Computed values

According to r2SCAN+rVV10 with HSE06 band edges, trigonal MgCl₂ (0001) on 6H SiC (0001)B has a VBO (MgCl₂ − SiC) of -4.08 eV and a CBO (MgCl₂ − SiC) of 0.00942 eV. According to r2SCAN+rVV10, a film of trigonal MgBe₂N₂ (101̄1) on cubic Ge (100) has a separation work of 0.461 J/m^2, a shortest film–substrate distance of 2.78 Å and a dipole-induced potential shift at the interface of -0.720 eV. According to HSE06 + spin-orbit coupling, Cd₀.₃₁₂₅Mg₀.₆₈₇₅S/In₀.₀₆₂₅Al₀.₄₃₇₅Ga₀.₅As, (110) orientation, at the in-plane lattice constant of Ge has a VBO (Cd₀.₃₁₂₅Mg₀.₆₈₇₅S − In₀.₀₆₂₅Al₀.₄₃₇₅Ga₀.₅As) of -2.00 eV, a computed bandgap of Cd₀.₃₁₂₅Mg₀.₆₈₇₅S of 3.52 eV and a computed bandgap of In₀.₀₆₂₅Al₀.₄₃₇₅Ga₀.₅As of 1.85 eV. At the r2SCAN+rVV10 level, a film of hexagonal WS₂ (0001) on zinc-blende ZnTe (111)B shows a shortest film–substrate distance of 2.46 Å.